DFT results

We ran DFT (r2SCAN) on Ru₂HfY (Fm3̄m) and found that its bulk modulus is 164 GPa. We ran DFT (r2SCAN) on a (101̄7)-oriented surface of GaCo₃Sc₂ (R3̄m) and found that its surface energy is 1.9 J/m2. We ran DFT (r2SCAN) on NbThLa₅O₁₂ (P1) and found that its density is 6.64 g/cm³ and its cohesive energy is 7.17 eV/atom. We ran DFT (r2SCAN) on Pd₃₅Hf₇Te₁₂ (Cmmm) and found that its formation energy is -0.7 eV/atom. We ran r2SCAN+rVV10 on Lu3Pd4 (R-3) and found that its formation energy is -1.0 eV/atom. We ran DFT (r2SCAN) on a (101)-oriented surface of Re₅W₃Zr₄ (Amm2) and found that its surface energy is 3.1 J/m2. We ran DFT (r2SCAN) on IrCaSi (P2₁3) and found that its volume is 21 Å³/atom. We ran the study of a defect (r2SCAN, against HSE06's band edges) on interstitial H (Hᵢ) in Cu₂SiSe₃ (Cc) and found that its defect's formation energy in mid-gap, under the growth that favours it is 1.47 eV. When Hf₂Sc₂CN₃ (R3̄m) is calculated with DFT (r2SCAN), the bulk modulus is 233 GPa. When Ti4RuO2 (I4/mmm) is calculated with DFT (r2SCAN), the volume is 12 Å³/atom. We ran DFT (r2SCAN) on a (100)-oriented surface of ordered In₀.₅Ga₀.₅AlO₃ (C2/c) and found that its ionization potential is 7.6 eV. When Al₂Si₂O₇ (P1̄) is calculated with DFT (r2SCAN), the theoretical band gap is 6.6 eV. When TaHfC (Pnma) is calculated with DFT (r2SCAN), the volume is 15 Å³/atom. We ran r2SCAN+rVV10 on a (221̄)-oriented surface of ordered Tl₃CdBr₁.₅Cl₃.₅ (Cm) and found that its surface energy is 0.3 J/m2. When NbHgMgTlO₆ (R3) is calculated with DFT (r2SCAN), the magnetic moment is 0.0 μB/atom. We ran DFT (r2SCAN) on half-Heusler PtHfGe (F4̄3m) and found that its density is 12.82 g/cm³, its energy above competing phases is -242 meV/atom and its cohesive energy is 6.38 eV/atom. We ran RPBE on the (110) surface of Mn2CoAl (F-43m) and found that its adsorption energy of COOH by RPBE is -1.25 eV, its adsorption energy of HCOO by RPBE is -1.51 eV and its adsorption energy of COOH less that of HCOO by RPBE is 0.27 eV. We ran the study of doping limits (r2SCAN+rVV10, against HSE06's band edges) on SnGe9 (I-4m2) and found that its p-type doping limit above the valence-band top is -1.45 eV and its n-type doping limit below the conduction-band bottom is -0.45 eV. When TiPb₂GeO₆ (Fm3̄m) is calculated with DFT (r2SCAN), the electronic permittivity by r2SCAN is 6.58. When TaRhSrBaO₆ (F4̄3m) is calculated with DFT (r2SCAN), the volume is 13 Å³/atom. When a neutral Zn vacancy in ZnGeP2 (Pna21) (Zn-rich) is calculated with DFT (r2SCAN), the formation energy is 3.1 eV. We ran DFT (r2SCAN) on Pt₃Sb (Pm3̄m) and found that its density is 17.59 g/cm³, its energy above competing phases is 176 meV/atom, its cohesive energy is 4.98 eV/atom and its states at Fermi level is 1.13 per eV per atom. We ran the study of doping limits (r2SCAN, against HSE06's band edges) on LiBaSb (P63/mmc) and found that its n-type doping limit below the conduction-band bottom is -0.46 eV. We ran r2SCAN+rVV10 on TaSrRb₂O₃N (Pc) and found that its formation energy is -2.2 eV/atom. When RhFeSc₂ (Fm3̄m) is calculated with DFT (r2SCAN), the theoretical band gap is 0.0 eV. We ran DFT (r2SCAN) on MoNa₇K₈C₁₆ (Pm) and found that its density is 2.15 g/cm³, its energy above competing phases is 243 meV/atom and its cohesive energy is 4.23 eV/atom. When ReSbO₅ (P2₁2₁2₁) is calculated with DFT (r2SCAN), the formation energy is -1.6 eV/atom. We ran DFT (r2SCAN) on a dilute Cu impurity in Mo₂WN₃ (P4/mmm) and found that its heat of solution of Cu is 1.69 eV, its heat of solution of Cu at saturation is 1.69 eV, its change of volume by one atom of Cu is 6.5 Å³ and its excess of the heat at saturation over that from the element is 0.00 eV. When a (100)-oriented surface of Tl₃K₅O (Immm) is calculated with DFT (r2SCAN) (remark: on (100), with the saddle 0.32 eV below the gas), the barrier to splitting gaseous NH3 in r2SCAN is 0.00 eV. When Ga₃In₂La₃O₁₂ (Ia3̄d) is calculated with DFT (r2SCAN), the mean surface energy of the equilibrium shape is 1.39 J/m², the flatness of the equilibrium shape is 1, the elongation of the equilibrium shape is 1 and the formation energy of a 5 nm particle is -2.560 eV per atom. When Sc8HfB12N2F (R3m) is calculated with DFT (r2SCAN) (remark: the magnetic order is undecided), the largest atomic moment is 0.21 μB, the magnetisation is 0.04 T and the size of the spin polarisation at Fermi level is 8 %. We ran hybrid DFT (HSE06) on Al₃SbTe₃ (R3m) and found that its theoretical band gap is 1.4 eV.